DFT results

According to PBEsol, LaY4As5 (C2/m) has a density of states N(E) averaged over approximately EF ± 0.2 eV of 0.119 states/eV per atom.
At the r2SCAN+SOC level, orthorhombic Pd5Ag3 (Fmmm, orthorhombic) shows a density of states N(E) averaged over approximately EF ± 0.2 eV of 0.674 states/eV per atom.
According to HSE06, hexagonal Ta3S4 (0001) (P6_3/m, hexagonal) (8.3 Å slab) has a density of states N(E) averaged over approximately EF ± 0.2 eV of 0.378 states/eV per atom.
At the LDA level, a film, in (010) orientation, of RuSnSe (thickness ≈ 9 Å, indices referred to the ordered cell, Te substituted for the outermost Se) shows a density of states N(E) averaged over approximately EF ± 0.2 eV of 0.680 states/eV per atom.
At the r2SCAN level, monoclinic Ba2Ca3Ag2 (C2/m, monoclinic) shows a density of states N(E) averaged over approximately EF ± 0.2 eV of 0.856 states/eV per atom.
At the r2SCAN+D4 level, UB2C (Pmma) shows a density of states N(E) averaged over approximately EF ± 0.2 eV of 1.062 states/eV per atom.
According to r2SCAN+rVV10, rhombohedral BaSrCuGe (R3m, rhombohedral) has a density of states N(E) averaged over approximately EF ± 0.2 eV of 0.679 states/eV per atom and an avg. Fermi velocity vF of 3.185 10⁵ m/s.
According to WC, the (110) surface of Y2ZnAl (P4/mmm) (10.0 Å film) has a density of states N(E) averaged over approximately EF ± 0.2 eV of 0.955 states/eV per atom.
At the LDA level, hexagonal Ti4AlSnC2 (11-20) (P-6m2, hexagonal) (7.7 Å slab) shows a density of states N(E) averaged over approximately EF ± 0.2 eV of 0.670 states/eV per atom.
According to HISS, tetragonal Pd5Zn4Al (101) (P4/mmm, tetragonal) (9.0 Å slab) has a density of states N(E) averaged over approximately EF ± 0.2 eV of 0.305 states/eV per atom.
At the vdW-DF2 level, tetragonal SrNi2Si2N (100) (I4/mmm, tetragonal) (5.7 Å slab) shows a density of states N(E) averaged over approximately EF ± 0.2 eV of 0.454 states/eV per atom.
At the r2SCAN+SOC level, tetragonal TiNb2Ru3 (P4/mmm, tetragonal) shows a density of states N(E) averaged over approximately EF ± 0.2 eV of 0.950 states/eV per atom.
According to LDA, orthorhombic V2Ru2Ga (110) (Cmcm, orthorhombic) (8.9 Å slab) has a density of states N(E) averaged over approximately EF ± 0.2 eV of 0.849 states/eV per atom.
According to HSE12, Ti2MoGe6 (C222) has a density of states N(E) averaged over approximately EF ± 0.2 eV of 0.223 states/eV per atom.
At the PBEsol level, a film, in (110) orientation, of Ni3InAl2 (thickness ≈ 8 Å, indices referred to the ordered cell, Si substituted for the outermost Al) shows a density of states N(E) averaged over approximately EF ± 0.2 eV of 0.510 states/eV per atom.
According to r2SCAN, orthorhombic VNiGe (001) (Pnma, orthorhombic) (10.5 Å slab) has a density of states N(E) averaged over approximately EF ± 0.2 eV of 0.782 states/eV per atom.